First-principles data

At the DFT (r2SCAN) level, InGaZnO4 (R3m) containing 1.4×10²¹ cm⁻³ of Ge_In defects (11.1% of In sites) (periodically doped crystal, Ga and Zn segregated by layer, neutral dopants, cell held at the pristine r2SCAN size and shape, no spin-orbit interaction) (remark: not checked against measurements) shows a band velocity relative to the undoped band's (corrected for the array's band folding, at the Fermi surface) of 0.99, a spectral weight kept by the unfolded band (at the Fermi surface) of 95 %, a share of the band on Ge (at the Fermi surface) of 3.9 % and a share of the band on the replaced atom before doping (at the Fermi surface) of 3.0 %.
According to r²SCAN+rVV10 on rescaled rev-vdW-DF2 geometries, the Ta_Mo defect 1.5 Å beneath the Si-terminated (110) surface of Mo3Si (remark: the same calculation in rev-vdW-DF2 missed its lab check on pure metals) has a substitution energy (Ta taken from solid Ta, Mo returned to solid Mo) of -0.27 eV and a segregation energy (from the like site 4.1 Å deep, negative if this site is favored) of -0.06 eV.
According to transition-state theory on r²SCAN+rVV10, H2 adsorbed on amorphous Si3N4 with 4.3 NH2 and 4.3 NH per nm², carrying the product of N-H* + Ru(EtCp)(dmpd) → N-Ru(EtCp)* + Hdmpd (1.16 nm² cell, gas at 10 Pa) (remark: not checked against measurements; includes a rearrangement of the surface; one patch of a glass that a learned potential made; the precursor's own reaction is doubtful; the reference surface relaxed to a lower form; the slab has a lower form) has a log10 of the equilibrium fractional coverage by the intact molecule, ignoring reactions (250 °C) of -8.2.
According to r²SCAN+rVV10, initially bare MgO(100), after adsorbing 11.4 HCl per nm² (1.41 nm² cell) (remark: a rebuilt layer, which a real surface needn't reach) has a mean Bader charge before the modification (lifted surface Mg bonded to 5 Cl of the added atoms) of 1.74 e and a mean Bader charge after the modification (lifted surface Mg bonded to 5 Cl of the added atoms) of 1.74 e.
At the hybrid DFT (HSE06) level, interstitial H near the Si3N4/Al0.25Ga0.75N interfaces on both polar faces (5.4 Å into the amorphous Si3N4 from interface 2, the N face, (000-1), of Al0.25Ga0.75N against Si3N4, bonded to 1 N at charge +1, bonded to 1 Si at charge -1, Fermi level at the VBM of Al0.25Ga0.75N, against H2 molecules) (remark: one site in one model; not checked against measurements) shows a formation energy (charge +1) of -3.30 eV.
According to r²SCAN+rVV10, an individual Rh adatom on the (111) face of rhodium (remark: this method missed its lab check on metal adatoms; functionals disagree on its spin; the slab's magnetism may be an artefact) has an adsorption energy from the free atom (negative if bound) of -4.167 eV.
According to DFT (r2SCAN), the complex formed by an Al atom occupying a Zr lattice site and a C atom occupying an O lattice site in monoclinic zirconium dioxide [P21/c, No. 14] (charge +3, at a 3-fold site of O, C1 symmetry, local vibrational mode: the 2nd highest of 3, mainly a stretch of O-C) (remark: its lab check passed, but had no case like this) has a harmonic wavenumber of 1286 cm-1, a harmonic wavenumber (¹³C in place of ¹²C at the defect's C) of 1253 cm-1 and a harmonic wavenumber (¹⁸O in place of ¹⁶O at an O 1.31 Å from the defect's C) of 1265 cm-1.
At the rev-vdW-DF2 level, a bilayer of WSSe (Se-W-S from the bottom) on WSSe (S-W-Se from the bottom) in AbA AbA stacking (sites labeled bottom to top, uppercase for anions and lowercase for cations) (remark: not checked against measurements; sensitive to the choice of valence shells) shows an energy relative to AbA BcB stacking of 65.40 meV per unit cell and an interlayer spacing between the facing atomic planes of 3.803 Å.
At the DD-PBE0 level, amorphous indium gallium oxide (In:Ga = 1:5 in atomic ratio) with interstitial hydrogen (remark: a learned potential made the glass; not checked against measurements; leaves out levels buried in the valence band; some of its traps are shallow in r2SCAN, and may ionise in a larger cell) shows a standard deviation over sites of the filled Kohn-Sham defect level (charge -1, as a hydroxyl beside two trapped electrons) of 0.37 eV.
At the LC-ωPBE-D3(BJ)/SMD//B3LYP-D4 level, Ge–H bond rupture by F⁻(aq) in the Ge model cluster GeH(GeH3)F–H (plus 3 explicit H2O, etchant conc. 1 M, proceeding associatively) (remark: this method missed its lab check; a lower path may exist; ωB97M-V's barriers for Ge and SiGe are far above those from measured etch rates) shows a Gibbs energy barrier at 25 °C (largest rise from the reactants or any minimum reached first) of 171.0 kJ/mol and a log10 of the Eyring rate per bond in s⁻¹ (25 °C, 1 mol/L of etchant) of -17.2.
According to PBEsol + Landauer transport, the Σ51 (117)[1-10] symmetric tilt grain boundary in CsCl-type NiAl (remark: the same calculation in r2SCAN missed its lab check on pure metals' clean boundaries) has a specific resistance of 0.472 fΩ m², a mean electron reflection probability of 31.9 % and a Landauer conductance per area of 0.6763 ×10¹⁵ S/m².
At the DFT (r2SCAN) level, a Zn atom (bonded to 4 O; 2.98 Å from the defect) at an O vacancy (charge +2; the missing O was bonded to 2 In and 2 Ga; nearest metals Ga at 2.2 Å, In at 2.3 Å, Ga at 2.3 Å, In at 2.7 Å and Zn at 3.0 Å) in amorphous InGaZnO4 (remark: such values missed their lab check; a learned potential made the glass; includes a lasting rearrangement of the glass) shows a quadrupole coupling C_Q of ⁶⁷Zn of 34.3 MHz and a field-gradient asymmetry η of 0.24.
At the DD-PBE0 level, an interstitial O2 molecule in amorphous In-Ga-Zn oxide (In:Ga:Zn = 5:1:6) (at a site beside a void where it rests at charge 0 as a triplet O2 molecule, with O bonded to no metal, and O bonded to no metal) (remark: a learned potential made the glass; not checked against measurements, and a related check on crystals missed; one site in one model) shows a transition level below conduction band (0/-2) of 0.53 eV, a transition level below conduction band (0/-1) of 1.02 eV and a transition level below conduction band (-1/-2) of 0.04 eV.
According to r²SCAN-D4//PBE0-D3(BJ), the gas-phase reaction Fe(vtms)(CO)4 → Fe(CO)4 + SiMe3(vinyl) (vtms: vinyltrimethylsilane) (remark: this method missed its lab check; a ground state's spin is unsure) has a bond dissociation enthalpy at 298 K of 135.7 kJ/mol.
At the transition-state theory on PBE0-D3(BJ) level, the gas-phase reaction MoOCl4 + HF → MoOFCl3 + HCl (remark: not checked against measurements; the barrier from the reactants' complex may be much higher) shows a log10 of the rate per molecule in s⁻¹ under 100 Pa of the co-reactant (200 °C) of -0.4, a log10 of the rate per molecule in s⁻¹ under 100 Pa of the co-reactant (300 °C) of 0.2 and a log10 of the rate per molecule in s⁻¹ under 100 Pa of the co-reactant (400 °C) of 0.6.
At the r²SCAN on r²SCAN+rVV10 geometries level, reacted SiH4 (split into SiH3 (on W) and H (on W)) on bare W(110) (coverage 0.88 per nm²) (remark: other products may be lower) shows a work function with the adsorbate of 4.72 eV.
According to r²SCAN + a Boltzmann size-effect model, MgAl2 [I41/amd, No. 141] (single-crystalline, (101) top surface, I ∥ [010], specularity parameter p = 0 at all surfaces) (remark: not checked against measurements; its bulk resistivity comes from a calculation that missed its lab check) has a square-wire resistivity at 295 K (5 nm wide) of 18.8 μΩ cm, a square-wire resistivity at 295 K (10 nm wide) of 12.1 μΩ cm and a square-wire resistivity at 295 K (20 nm wide) of 8.64 μΩ cm.
At the PBE0-D3(BJ)/SMD//B3LYP-D4 level, the aqueous hydrolysis of the Si-N bond of SiF3-NHSiH3 (Si3N4 cluster model) assisted by ethylenediamine (EDA) (plus 3 explicit H2O, etchant conc. 1 M, proceeding associatively) (remark: this method missed its lab check; no saddle was found, so a constrained structure stands in for it; in ωB97M-V/SMD it lies below a neighboring minimum, so is no barrier from that side) shows a Gibbs energy of the first transition state relative to the separated reactants (Si-O forms, 25 °C) of 21.6 kJ/mol.
At the hybrid DFT (HSE06) level, L10 PdZn [P4/mmm, No. 123] (at the r2SCAN equilibrium geometry) shows a ballistic conductance per area (across the (001) plane) of 0.918 ×10¹⁵ S/m², a ballistic conductance per area (across the (100) plane) of 0.612 ×10¹⁵ S/m², a ballistic conductance per area (across the (110) plane) of 0.521 ×10¹⁵ S/m², a ballistic conductance per area (across the (101) plane) of 0.693 ×10¹⁵ S/m² and a ballistic conductance per area (across the (111) plane) of 0.655 ×10¹⁵ S/m².
According to r²SCAN on HSE06 geometries, interstitial N in monoclinic HfO2 [P21/c] (charge +2, spin 1/2, about C1 symmetry, nucleus: Hf with 7 O at 2.02 to 2.24 Å and 1 N at 2.59 Å, 2.59 Å from the atom with the most spin) has a net spin on the atom (in its Voronoi cell) of 0.001 electrons.
At the r²SCAN+rVV10 on rescaled rev-vdW-DF2 geometries level, S in place of one Al atom 1.1 Å below the Al-terminated Al3Ta(110) surface (S relaxes off the site) (remark: the same calculation in rev-vdW-DF2 missed its lab check on pure metals) shows a substitution energy (S taken from gaseous H2S minus H2, Al returned to solid Al) of 0.72 eV and a segregation energy (from the like site 4.0 Å deep, negative if this site is favored) of -0.92 eV.
According to r²SCAN+rVV10, polar Pca2₁ Hf0.5Zr0.5O2 containing Lu on 6.25% of cation sites together with compensating O-site vacancies on 1.56% of O sites ((001) growth plane, -2% biaxial strain, disorder represented by a single quasi-random Hf15Zr15Lu2O63 supercell) has an effective coordination number of O of 3.4 and a mean bond length of O of 2.122 Å.
At the harmonic transition-state theory on rev-vdW-DF2 level, CHC(O)CF2O(ads) → CHC(O)CFO(ads) + F(ads) on the Cu(111) surface (remark: this method missed its lab check on barriers) shows a log10 of the forward rate constant in s⁻¹ (200 °C) of 11.2, a log10 of the forward rate constant in s⁻¹ (300 °C) of 11.5, a log10 of the forward rate constant in s⁻¹ (400 °C) of 11.7 and a log10 of the backward rate constant in s⁻¹ (300 °C, per site at unit coverages) of 5.7.
At the RPA@PBEsol//r²SCAN+rVV10 level, H2O on amorphous Al2O3 bearing 7.2 nm⁻² F (non-dissociative adsorption, θ = 0.90 nm⁻²) (remark: not checked against measurements; one small patch, and a learned potential made the glass; the surface is metastable, as it has a lower form; a bond of the surface opens) shows an adsorption energy (negative if bound) of -1.25 eV.